Simulation summary

[r²SCAN] Pb4SSe2Te in P4/mmm, (001) in-plane biaxial strain of -0.5%: (001) out-of-plane strain = 0.083 %
[r²SCAN] Cd2MgS2Se in I-4m2, (001) in-plane biaxial strain of +0.8%: (001) out-of-plane strain = -1.234 %
[r²SCAN] tetragonal CuO2Sr, (001) in-plane biaxial strain of -0.8%: (001) out-of-plane strain = 0.435 %
[HSE06] Cs2MoF5 in P4/mmm, -0.75% biaxial strain in the (001) plane (remark: not the ground state): (001) out-of-plane strain = 0.155 %
[r²SCAN] YFe2Ga2C in P4/mmm, +1.5% biaxial strain in the (001) plane: (001) out-of-plane strain = -0.979 %
[HSE06] Li2SiSrTe4 in I-42m, (001) in-plane biaxial strain of +1.6%: (001) out-of-plane strain = -1.750 %
[r²SCAN] BrCl2F4IK4 in Amm2, (001) in-plane biaxial strain of -3%: (001) out-of-plane strain = 5.013 %
[HSE06] scheelite-type zirconium orthogermanate, (001) in-plane biaxial strain of +1.5%: (001) out-of-plane strain = -1.264 %